Calculated properties

We ran AM05 on the hafnium zirconium oxide HfZrO₄ in Pmmn (uniaxial strain ∥ [100]: +1%) and found that its average electron effective mass is 0.85 m_e.
We ran GGA-PBEsol on TiSi₂O₆ in C2 (biaxially strained by -1% in the (100) plane) (remark: doubtful) and found that its average electron effective mass is 6.39 m_e.
When the gallium aluminum nitride Ga₅AlN₆ in R3 (uniaxial strain ∥ [0001]: +0.5%) is calculated with r²SCAN, the average electron effective mass is 0.21 m_e.
We ran WC on the calcium zirconium titanium oxide Ca₂ZrTiO₆ in Amm2 (cell parameters taken from Sr₂ZrTiO₆) and found that its average electron effective mass is 0.69 m_e.
When cubic perovskite SnPbO₃ is calculated with GGA-PBE, the average electron effective mass is 0.23 m_e.
When Al₂PAs in Cm is calculated with GGA-PBE (remark: doubtful), the average electron effective mass is 0.33 m_e.
When SnGe3Se2S2 in Pm (+3% biaxial strain in the (001) plane) is calculated with GLLB-SC, the average electron effective mass is 0.32 m_e.
When Al₄PAs₃ in Pmm2 (biaxially strained by +1% in the (001) plane) is calculated with PBEsol+D3(BJ) (remark: doubtful), the average electron effective mass is 0.32 m_e.
We ran GGA-PBEsol on the hafnium zirconium titanium oxide HfZr₂TiO₈ in P2 and found that its average electron effective mass is 0.82 m_e.
When the hafnium zirconium sulfide Hf₂ZrS₆ in P3̄m1 is calculated with PBE+D3(BJ), the average electron effective mass is 0.60 m_e.
We ran GGA-PBEsol on the sodium hafnium chloride Na₂Hf₃Cl₈ in R3m (+4.5% biaxial strain parallel to (112̄0), zero out-of-plane strain) (remark: doubtful: the gap is so narrow that the bands may be inverted) and found that its average electron effective mass is 0.72 m_e.
We ran TPSS on cubic TiPbO₃ in Pm3̄m (remark: doubtful) and found that its average electron effective mass is 0.69 m_e.
When ferroelectric TaLiO₃ in R3c (biaxially strained by +3.6% in the (0001) plane) is calculated with GGA-PBE (remark: doubtful), the average electron effective mass is 1.03 m_e.
We ran GGA-PBEsol on YTaO4 in P-4m2 (remark: doubtful) and found that its average electron effective mass is 0.66 m_e.
When HfNF in F4̄3m is calculated with r²SCAN, the average electron effective mass is 1.16 m_e.
We ran GLLB-SC on GeSi2N4 in P21/m and found that its average electron effective mass is 0.41 m_e.